Calculated properties

With DFT (r2SCAN), we obtain for FeNiSb4(010) surface in P2_1/c a work function of 4.78 eV.
Calculations on Th4Ge3N2 in C2/m with r2SCAN+rVV10 yield a net moment of 0.00 μB/atom.
Calculations on SrCo2Ge2 in I4/mmm with DFT (r2SCAN) yield a shear modulus of 53 GPa and a Young's modulus of 126 GPa.
Calculations on BiGa3Te2 in I4/mmm with r2SCAN+rVV10 yield an energy of formation of -0.12 eV/atom.
Calculations on Ca3MoO6(21-34) surface in R-3 with DFT (r2SCAN) yield an ionization energy of 4.58 eV.
Calculations on SrCuScTe3(010) surface in Cmcm with DFT (r2SCAN) yield a surface energy of 0.45 J/m2.
Calculations on Rb2MnV2O7 in P4_2/mnm with r2SCAN+U yield a density of 3.34 g/cm³ and an energy above competing phases of -13 meV/atom.
Calculations on Rb4LuBi(IO3)10 in C2 with r2SCANh yield a volume of 17.1 Å³/atom.
Calculations on Bi16Ni7VO48 in C2/m with r2SCAN+U yield a shear modulus of 68 GPa and a Young's modulus of 177 GPa.
With G₀W₀@r2SCAN, we obtain for Ca4Ti3O10 in Pbca a calculated excess of the least direct gap over the band gap by G0W0, before the exciton of 0.05 eV.
With HSE06 with spin-orbit coupling, we obtain for InAlBi2 in I-42d a calculated band gap of 0.00 eV.
With r2SCAN+rVV10, we obtain for Y6Ga3O2(001) surface in I4/mmm a surface energy of 0.99 J/m2.
With hybrid DFT (HSE06), we obtain for Cd2SnSiN4 in Pmn21 a calculated band gap of 1.39 eV.
With DFT (r2SCAN), we obtain for LaVN3 in P1 a net moment of 0.00 μB/atom.
Calculations on InAlSe2 in I4/mcm with DFT (r2SCAN) yield an energy of formation of -0.85 eV/atom.
With derived from HSE06, and from the study of doping limits (r2SCAN+rVV10, against HSE06's band edges), we obtain for CsCdP in P63/mmc a span between the two doping limits of 2.10 eV.
With r2SCANh, we obtain for NaCu23Ta8Se32 in P-42m a calculated band gap of 2.42 eV.
With DFT (r2SCAN), we obtain for MgRuB in Fddd an energy of formation of -0.29 eV/atom.
Calculations on Ti3C2Bi in P63/mmc with DFT (r2SCAN) yield a density of 7.48 g/cm³, a cohesive energy of 6.00 eV/atom and a states at Fermi level of 0.494 per eV per atom.
Calculations on orthorhombic CaVO3 with hybrid DFT (HSE06) yield a volume of 10.7 Å³/atom.
Calculations on chalcopyrite CdGeP2 with the study of doping limits (r2SCAN, against HSE06's band edges) yield a n-type doping limit below the conduction-band bottom of 0.01 eV, a p-type doping limit above the valence-band top of -0.07 eV and a higher doping limit of 0.01 eV.
With the study of doping limits (r2SCAN, against HSE06's band edges), we obtain for cubic KTaO3 a p-type doping limit above the valence-band top of 0.91 eV and a n-type doping limit below the conduction-band bottom of -1.26 eV.
Calculations on beta-Li2BeSiO4 with DFT (r2SCAN) yield a depth of the self-trapped hole's level of 2.38 eV and a hole self-trapping energy of 0.83 eV.
Calculations on Hf32O in Pm-3m (no spin) with DFT (r2SCAN) yield a density of 13.28 g/cm³, a cohesive energy of 6.42 eV/atom and a states at Fermi level of 1.132 per eV per atom.
With DFT (r2SCAN), we obtain for Hf2Ni in I4/mcm an energy of formation of -0.32 eV/atom.
Calculations on Pd5AuTe in P4/mmm with DFT (r2SCAN) yield a density of 11.81 g/cm³, an energy above competing phases of 3 meV/atom, a cohesive energy of 3.94 eV/atom and a states at Fermi level of 0.46 per eV per atom.
Calculations on MnSeO4 in Pnma with r2SCAN+U+rVV10 yield a shear modulus of 32 GPa and a Young's modulus of 82 GPa.
With DFT (r2SCAN), we obtain for the (21-31) surface of Ti2Si in P-62m a surface energy of 2.37 J/m2.
With DFT (r2SCAN), we obtain for ScAsS(001) surface in P4/nmm a surface energy of 0.59 J/m2.
With hybrid DFT (HSE06), we obtain for PtGaO4 in Cmmm a calculated band gap of 0.00 eV.
With r2SCAN+U, we obtain for monoclinic Li2Fe(SO4)2 a shear modulus of 28 GPa and a Young's modulus of 71 GPa.
With r2SCAN+rVV10, we obtain for a neutral Zn vacancy in Cd2ZnSe3 in Imm2 a change of the net moment by a vacancy of 0.00 μB.